Calculated properties

Q: What does LDA + Landauer transport give for the C40 VSi2(0001) homojunction at an interfacial Cl coverage of 7 atoms nm⁻² (listed from the bottom up, close-packed rows parallel) (remark: the same calculation in r2SCAN missed its lab check on sharp joins of pure metals; an idealized interface; its magnetic state is unsure)?
A: The specific resistance is 6.86 fΩ m², the mean electron reflection probability is 75.1 % and the Landauer conductance per area is 0.1095 ×10¹⁵ S/m².

Q: What does LAK + Landauer transport give for the W/F/W sandwich with bcc (110) leads and an F coverage of 7 atoms/nm² (listed from the bottom up, close-packed rows parallel) (remark: the same calculation in r2SCAN missed its lab check on sharp joins of pure metals; an idealized interface)?
A: The specific resistance is 1.42 fΩ m², the mean electron reflection probability is 49.8 % and the Landauer conductance per area is 0.3498 ×10¹⁵ S/m².

Task: estimate the LAK + Landauer transport result for the Σ61 (11 1 0)[001] symmetric tilt grain boundary in bcc Mo (remark: the same calculation in r2SCAN missed its lab check).
Answer: specific resistance 0.339 fΩ m², mean electron reflection probability 28.9 % and Landauer conductance per area 0.8510 ×10¹⁵ S/m²

Task: estimate the PBEsol + Landauer transport result for the Ir-enriched APB on (1 1 1) with fault vector 1/2[1 -1 1] in CsCl-type IrAl (remark: the same calculation in r2SCAN missed its lab check on pure metals' clean boundaries; may not be converged).
Answer: specific resistance 4.26 fΩ m², mean electron reflection probability 58.2 % and Landauer conductance per area 0.1367 ×10¹⁵ S/m²

Task: estimate the r2SCAN + Landauer transport result for the Σ29 (423)[11-2] symmetric tilt grain boundary in fcc Ir (remark: this method missed its lab check; may not be converged).
Answer: specific resistance 0.544 fΩ m², mean electron reflection probability 51.6 % and Landauer conductance per area 0.9484 ×10¹⁵ S/m²

Task: estimate the PBEsol + Landauer transport result for the L12 Al3Sc(111) / 3 atomic planes of N-terminated rock-salt TiN(111) / L12 Al3Sc(111) junction (listed from the bottom up, matched at 1:4:1 surface cells, strained by up to 2.3%, close-packed rows parallel, the two leads aligned) (remark: the same calculation in r2SCAN missed its lab check on sharp joins of pure metals; an idealized interface).
Answer: specific resistance 4.24 fΩ m², mean electron reflection probability 69.8 % and Landauer conductance per area 0.1645 ×10¹⁵ S/m²

Q: What does PBEsol + Landauer transport give for the D022 Al3Ti(112) / 2.4 O atoms per nm² / D022 Al3Ti(112) junction (listed from the bottom up, close-packed rows parallel, the two leads aligned) (remark: the same calculation in r2SCAN missed its lab check on sharp joins of pure metals; an idealized interface)?
A: The specific resistance is 1.09 fΩ m², the mean electron reflection probability is 35.8 % and the Landauer conductance per area is 0.3291 ×10¹⁵ S/m².

Q: What does PBEsol + Landauer transport give for the Σ19 (331)[1-10] symmetric tilt grain boundary in CsCl-type NiAl (remark: the same calculation in r2SCAN missed its lab check on pure metals' clean boundaries; a lower structure may exist)?
A: The specific resistance is 0.859 fΩ m², the mean electron reflection probability is 47.5 % and the Landauer conductance per area is 0.5526 ×10¹⁵ S/m².

Q: What does LAK + Landauer transport give for the Σ3 (111)[1-10] symmetric tilt grain boundary in rock-salt TaC (remark: the same calculation in r2SCAN missed its lab check on pure metals' clean boundaries)?
A: The specific resistance is 0.811 fΩ m², the mean electron reflection probability is 48.2 % and the Landauer conductance per area is 0.5945 ×10¹⁵ S/m².

Task: estimate the r2SCAN + Landauer transport result for fcc-Rh GB Σ17(223) (symmetric tilt about [1-10]) (remark: this method missed its lab check; may not be converged).
Answer: specific resistance 0.368 fΩ m², mean electron reflection probability 45.3 % and Landauer conductance per area 1.232 ×10¹⁵ S/m²

Q: What does PBEsol + Landauer transport give for the rock-salt TiN(001) / C11b MoSi2(110) junction (listed from the bottom up, matched at 12:6 surface cells, strained by up to 2%, each crystal's close-packed rows turned from the last one's by 3°) (remark: the same calculation in r2SCAN missed its lab check on sharp joins of pure metals; an idealized interface; sensitive to the cell, as the crystal has few channels)?
A: The specific resistance is 7.58 fΩ m², the mean electron reflection probability (incident from the lower TiN) is 92.7 %, the mean electron reflection probability (incident from the upper MoSi2) is 30.4 % and the Landauer conductance per area is 0.08122 ×10¹⁵ S/m².

Q: What does r2SCAN + Landauer transport give for the Cu-Cu contact between fcc (111) faces with interfacial Cl at 3 at/nm² (listed from the bottom up, close-packed rows parallel, the two leads aligned) (remark: this method missed its lab check on sharp joins of pure metals; an idealized interface)?
A: The specific resistance is 0.393 fΩ m², the mean electron reflection probability is 30.5 % and the Landauer conductance per area is 0.7754 ×10¹⁵ S/m².

Task: estimate the PBEsol + Landauer transport result for the asymmetric (-3 1 7)/(0 0 -1) GB with 59° misorientation in MnP-type NiSi (remark: the same calculation in r2SCAN missed its lab check on pure metals' clean boundaries; a lower structure may exist; may not be converged).
Answer: specific resistance 2.78 fΩ m², mean electron reflection probability (incident from the (-3 1 7) grain) 62.3 %, mean electron reflection probability (incident from the (0 0 -1) grain) 57.8 % and Landauer conductance per area 0.2158 ×10¹⁵ S/m²

Task: estimate the PBEsol+SOC + Landauer transport result for the Σ55 (9-52)[11-2] symmetric tilt grain boundary in bcc Ta (remark: the same calculation in r2SCAN missed its lab check; may depend on the cell's size).
Answer: specific resistance 1.09 fΩ m², mean electron reflection probability 65.8 % and Landauer conductance per area 0.6050 ×10¹⁵ S/m²

Task: estimate the LAK + Landauer transport result for two CsCl-type RhAl(110) electrodes joined by 8 O atoms per nm² (listed from the bottom up, close-packed rows parallel) (remark: the same calculation in r2SCAN missed its lab check on sharp joins of pure metals; an idealized interface; a lower structure may exist).
Answer: specific resistance 4.83 fΩ m², mean electron reflection probability 66.1 % and Landauer conductance per area 0.1367 ×10¹⁵ S/m²

Task: estimate the PBEsol+SOC + Landauer transport result for the fcc Cu(111) / D022 Al3Hf(112) junction (listed from the bottom up, matched at 15:3 surface cells, strained by up to 3%, each crystal's close-packed rows turned from the last one's by 11°) (remark: the same calculation in r2SCAN missed its lab check on sharp joins of pure metals; an idealized interface).
Answer: specific resistance 1.39 fΩ m², mean electron reflection probability (incident from the lower Cu) 68.8 %, mean electron reflection probability (incident from the upper Al3Hf) 27.6 % and Landauer conductance per area 0.3471 ×10¹⁵ S/m²